PBEsol on HSE06 geometries predicts that a defect pair of a Fe-for-Ga substitution and a Cd-for-Ga substitution in gallium nitride (charge 0, spin 2, about C1 symmetry, nucleus: N with 3 Ga at 1.95 to 1.97 Å and 1 Fe at 1.96 Å, 1.96 Å from the atom with the most spin) has a ¹⁴N isotropic hyperfine coupling constant of 6.39 MHz, an axial part b of the ¹⁴N hyperfine interaction (A∥ = a_iso + 2b) of 1.34 MHz, a ¹⁴N NQCC of -0.73 MHz and a net unpaired spin inside the atomic Voronoi polyhedron of 0.197 electrons.
r2SCAN on HSE06 geometries gives a defect pair of an Y-for-Al substitution and a Li-for-Al substitution in aluminum nitride (charge -1, spin 1/2, about Cs symmetry, nucleus: N with 4 Al at 1.89 to 1.91 Å, 2.95 Å from the atom with the most spin, mean of 2 alike) (remark: in a test radical the isotropic part was over 25% off the all-electron value) a ¹⁴N isotropic hyperfine coupling constant of 3.33 MHz and an axial part b of the ¹⁴N hyperfine interaction (A∥ = a_iso + 2b) of 1.81 MHz.